DFT results

crystal  symmetry  case  theory  ionization energy [eV]  lab value
AlN  -  (110) film, about 11 Å thick, with B for the outermost Al  PW91  6.51  -
CsCl  Pm-3m  (110) surface, 8.4 Å film  DFT (LDA)  5.64  CsCl (Pm-3m): ionisation energy = 7.71 eV (photoelectric threshold)
WZ InP  -  (10-10)-oriented surface, 14.6 Å thick film  r²SCAN+rVV10  5.40  InP (F-43m): ionisation energy = 5.7 eV (photoemission threshold)
TiWO5  Pmn21  (100) surface, 9.5 Å film  DFT (LDA)  6.91  -
TiO2(B)  C2/m  (100) surface, 17.6 Å film  vdW-DF-cx  7.46  TiO2 (phase not stated): ionisation energy = 7.3 eV
LaLuO3  P3m1  (11-20) surface, 7.5 Å film  PBE+D3(BJ)  4.18  -
GaS (gallium sulfide)  -  free-standing 2D crystal  optB86b-vdW  6.40  -
GaAl2P3  I-4m2  (100) surface, 5.8 Å film  DFT (LDA)  5.60  -
MgZnO2  P3m1  (11-20) surface, 4.9 Å film  hybrid DFT (HSE06)  6.82  -
Gd2O2Se  P-3m1  (11-20)-oriented surface, 5.8 Å thick film  DFT-PBEsol  4.10  -
α-HfNBr  -  free-standing 2D crystal, 2-layer stack  r²SCAN+rVV10  6.39  -
Cd2PCl  -  (11-20) slab, about 9 Å thick, orientation given in the ordered crystal's axes, with bismuth in place of the outermost phosphorus  DFT-PBEsol  4.77  -
Ga2Al2SiO8  C2/m  (001)-oriented surface, 22.3 Å thick film  DFT (LDA)  7.01  -
BaTaSbO6  P312  (11-20)-oriented surface, 5.4 Å thick film  DFT-PBE  6.33  -
MgCl2 (magnesium chloride)  Pmma  free-standing 2D crystal, 1 monolayer  DFT (LDA)  7.85  -
anhydrite (CaSO4)  -  (001)-oriented surface, 10.5 Å thick film  DFT (r2SCAN)  7.46  -